{"compound": "Mo (molybdenum)", "space_group": "Im-3m", "system": "N adatom on the (110) surface, N adsorbed at the step and coordinated to 2 Mo in the edge row and 1 Mo in the terrace, on unreconstructed stepped (5 4 -1) with 11.5 Å terraces and steps parallel to [1-11], one N every 8.1 Å along the step", "method": "r²SCAN+rVV10 on rescaled PBEsol geometries", "remark": "not checked against measurements", "ΔE vs. lowest-energy terrace site [eV]": 0.16}
{"compound": "Cu", "space_group": "Fm-3m", "system": "adsorbed atomic H on the (111) surface, unreconstructed, with the B step (close-packed, with a triangular microfacet), on the vicinal (332) surface with terraces 11.7 Å wide, one H per 7.6 Å of step, with H in the terrace's middle, in an hcp hollow, bonded to 3 Cu of the terrace", "method": "RPBE on rescaled PBEsol geometries", "remark": "not checked against measurements; sensitive to the k-mesh", "ΔE vs. lowest-energy terrace site [eV]": 0.00}
{"compound": "Pt (platinum)", "space_group": "Fm-3m", "system": "H adatom on the (111) surface, fcc-site H* at the step with bonds to 2 Pt(edge) and 1 Pt(terrace), 1 H* per 8.3 Å of close-packed B step (triangular microfacet), unreconstructed vicinal (332), 12.8 Å terraces", "method": "r²SCAN+rVV10 on rescaled PBEsol geometries", "remark": "not checked against measurements", "ΔE vs. lowest-energy terrace site [eV]": 0.06}
{"compound": "Ag (elemental silver)", "space_group": "Fm-3m", "system": "Cl adatom on the (111) surface, unreconstructed vicinal (557) surface with A-type steps (close-packed, square microfacet), terrace width 14.1 Å, one Cl per 8.6 Å of step length, Cl in the hcp hollow site at the terrace center, bound to 3 terrace Ag atoms", "method": "RPBE on rescaled PBEsol geometries", "remark": "not checked against measurements", "ΔE vs. lowest-energy terrace site [eV]": 0.03}
{"compound": "Ru", "space_group": "P63/mmc", "system": "adsorbed atomic O on the (0001) surface, unreconstructed, with the B step (close-packed, with a triangular microfacet), on the vicinal (01-19) surface with terraces 10.5 Å wide on average, between A and B steps in turn, one O per 8.1 Å of step, with O at the step, bonded to 2 Ru of the step's edge", "method": "RPBE on rescaled PBEsol geometries", "remark": "not checked against measurements", "ΔE vs. lowest-energy terrace site [eV]": -0.19}